We ran r2SCAN on the (001) surface plane of Sc5AsS4 in Immm (outermost layer half a plane of ScS, subsurface ScS and ScAs) and found that its work function is 2.5 eV.
When a H interstitial in FeSbSe in P21/c (growth conditions most conducive to defect formation) is calculated with r²SCAN with HSE06 band edges, the midgap formation energy is 1.21 eV.
We ran r²SCAN with HSE06 band edges on a substitutional Mo impurity at the Li site in ferroelectric lithium tantalate in R3c (remark: further charges may be stable) and found that its no. of unpaired electrons for defect charge +5 is 0.00, its no. of unpaired electrons for defect charge +4 is 1, its no. of unpaired electrons for defect charge +3 is 2, its no. of unpaired electrons for defect charge +2 is 3, its no. of unpaired electrons for defect charge +1 is 2 and its no. of unpaired electrons for defect charge -1 is 0.00.
We ran r²SCAN with HSE06 band edges on a substitutional Si impurity at the Al site in CaAlO(BO3) in Ccc2 (growth conditions most conducive to defect formation) and found that its midgap formation energy is -0.50 eV.
We ran r²SCAN with HSE06 band edges on a substitutional C impurity at the O site in Bi2TeO6 in P21/c (4e site (0.31, 0.15, 0.01)) and found that its no. of unpaired electrons for defect charge +4 is 0.00, its no. of unpaired electrons for defect charge +3 is 1, its no. of unpaired electrons for defect charge +2 is 0.00, its no. of unpaired electrons for defect charge +1 is 1 and its no. of unpaired electrons for defect charge -2 is 0.00.
When the (001) surface plane of TmFe2Si2 in I4/mmm (outermost layer Si, subsurface 2 Fe) is calculated with r2SCAN, the work function is 4.6 eV.
We ran r2SCAN on the (10-10) surface of BaAg2 in P6/mmm (ending in Ag over Ba) and found that its specific surface energy is 0.7 J/m².
When Ga on Si's site next to Sn on Si's site in alpha-quartz SiO2 in P3221 is calculated with r2SCAN (remark: the host may rearrange around Ga_Si–Sn_Si(+1)), the charge-state transition level (+/0) referenced to the VBM is -0.21 eV.